Q: What does r2SCAN+rVV10 give for PdCo7Si2Ge2 (space group Pm, monoclinic)?
A: The density of states within about 0.4 eV of the Fermi level is 0.619 states/eV per atom, the spin polarisation near the Fermi level is -41.17 % and the largest spin moment on one atom is 1.278 μB.

Q: What does vdW-DF-cx give for Pd2In3 (space group P-3m1, trigonal)?
A: The density of states within about 0.4 eV of the Fermi level is 0.280 states/eV per atom.

Task: estimate the HSE06 hybrid DFT result for Zr2Ti2CrN5 (space group I4/mmm, tetragonal).
Answer: theoretical band gap 0.0 eV

Q: What does r2SCAN+D4 give for a neutral vacancy on the silicon sublattice in Han purple (BaCuSi2O6) (space group I4/mmm, tetragonal) (cell size N_atoms = 40)?
A: The theoretical widest gap near the Fermi level is 2.778 eV and the theoretical gap between filled and empty levels is 0.000 eV.

Q: What does GGA-PBEsol give for the (110) face of lautite (CuAsS) (slab thickness = 7.1 Å)?
A: The density of states within about 0.2 eV of the Fermi level is 0.145 states/eV per atom.

Q: What does evGW0@r2SCAN give for La2Bi2O4I3Br (space group I4mm, tetragonal)?
A: The theoretical band gap is 3.2 eV.

Q: What does vdW-DF-cx give for a substitutional iron impurity at the molybdenum site (site 2 of 2) in ZrMo2ReS8 (space group Pmm2, orthorhombic) (1-in-4 replacement) (remark: doubtful: it includes the strain energy of another functional's geometry)?
A: The substitution energy is 1.3 eV.

Task: estimate the GGA-PBEsol result for the (110) surface of inverse Heusler Fe2CoSi (space group F-43m) (3.9 Å film).
Answer: net moment 1.4 μB/atom